First-principles data

With r²SCAN+rVV10, harmonic, we obtain for NaIn3As2Se2 (P-4m2, tetragonal) a minimum optical phonon frequency at q = 0 (r2SCAN, imaginary given as negative) of 36 cm^-1, a highest Γ-point phonon frequency without LO-TO splitting (r2SCAN) of 236 cm^-1, a DFT (r2SCAN) frequency of the lowest-lying period-doubling lattice mode (imaginary taken as negative) of 10 cm^-1, a r2SCAN imaginary soft-mode frequency (most negative value, 0 if none) of 0 cm^-1, a maximum phonon wavenumber at the r2SCAN level of 245 cm^-1 and a centre of gravity of the r²SCAN vibrational density of states of 142 cm^-1.
With r²SCAN, harmonic, we obtain for Ca2InN (Cmcm, orthorhombic) a minimum optical phonon frequency at q = 0 (r2SCAN, imaginary given as negative) of 48 cm^-1, a highest Γ-point phonon frequency without LO-TO splitting (r2SCAN) of 484 cm^-1, a DFT (r2SCAN) frequency of the lowest-lying period-doubling lattice mode (imaginary taken as negative) of 35 cm^-1, a r2SCAN imaginary soft-mode frequency (most negative value, 0 if none) of 0 cm^-1, a maximum phonon wavenumber at the r2SCAN level of 490 cm^-1 and a centre of gravity of the r²SCAN vibrational density of states of 211 cm^-1.